First-principles data

The (010) surface of InAl2B2As5 [Cm] (7.5 Å film) was studied in PBEsol, where its calculated minimum direct band gap equals 0.928 eV.
Within HSE12, a free-standing 2D crystal of Y2O2BrI [No. 99] (number of layers: 2) is found to have a calculated minimum direct band gap of 5.199 eV and an orientationally averaged effective hole mass (harmonic average) of 0.456 m_0.
The (11-20) facet of MgLa2HfO6 (magnesium lanthanum hafnium oxide) [No. 148] (t_film = 5.7 Å) was studied in HSE06, where its calculated minimum direct band gap equals 5.001 eV.
The (11-20) facet of K4BeP2 (potassium beryllium phosphide) [No. 166] (t_film = 11.0 Å) was studied in HSEsol, where its calculated minimum direct band gap equals 1.194 eV.
Within HSE06+D3, a free-standing 2D crystal of La2PbI2 (lanthanum lead iodide) [No. 166] (1 monolayer) is found to have a calculated minimum direct band gap of 0.836 eV.
Within PBEsol, Pb2MgS2Se [No. 156] is found to have a calculated minimum direct band gap of 0.570 eV.
Within GW (G0W0@r2SCAN), the (11-20) surface of HgAlSCl [P3m1] (3.6 Å film) is found to have a calculated minimum direct band gap of 6.156 eV.
Within HSE06, the (110) facet of Cs2RbScF6 (cesium rubidium scandium fluoride) [No. 225] (t_film = 13.2 Å) is found to have a calculated minimum direct band gap of 7.217 eV.
Within HSE06, the (100) surface of MgCu2GeSe4 [I-42m] (8.6 Å film) is found to have a calculated minimum direct band gap of 1.771 eV.
The (001) facet of PbTe2 (lead telluride) [No. 205] (t_film = 15.3 Å) was studied in PBEsol, where its calculated minimum direct band gap equals 0.556 eV.
Within HSE06+D3, a free-standing 2D crystal of TiCl2 (titanium dichloride) [No. 42] (number of layers: 3) is found to have a calculated minimum direct band gap of 1.630 eV.
Ca2ScSbO6 [P21/c] was studied in HSE06, where its calculated minimum direct band gap equals 6.066 eV.
The (100) facet of Bi2O2S (bismuth oxysulfide) [No. 58] (t_film = 7.6 Å) was studied in SOGGA, where its calculated minimum direct band gap equals 1.770 eV.
Within HISS+SOC, a free-standing 2D crystal of MgPb2I6 (magnesium lead iodide) [No. 12] (1 monolayer) is found to have a calculated minimum direct band gap of 2.943 eV.
Within r2SCAN+D3(BJ), the (010) facet of Zn3CdSe2Te2 [No. 8] (t_film = 10.5 Å) is found to have a calculated minimum direct band gap of 2.047 eV.
Zn3S2Te [No. 186] was studied in HSE06, where its calculated minimum direct band gap equals 1.189 eV.